{"compound": "Ni at the Σ5 (210)[001] symmetric tilt grain boundary in fcc Rh", "system": "occupying Rh lattice sites, 1.24 solutes per nm²", "method": "PBEsol + Landauer transport", "remark": "the same calculation in r2SCAN missed its lab check on pure metals' clean boundaries; what a magnetic solute adds depends strongly on the functional; the functionals differ on the solute's moment; may not be converged; its magnetic state is unsure", "AR_↑ [fΩ m²]": 0.697, "AR_↓ [fΩ m²]": 0.697}
{"compound": "fcc Ir Σ11 (113)[11̄0] symmetric tilt GB with Mn at the boundary", "system": "occupying Ir lattice sites, 2.72 solutes per nm²", "method": "PBEsol + Landauer transport", "remark": "the same calculation in r2SCAN missed its lab check on pure metals' clean boundaries; what a magnetic solute adds depends strongly on the functional; may not be converged", "AR_↑ [fΩ m²]": 0.647, "AR_↓ [fΩ m²]": 0.815}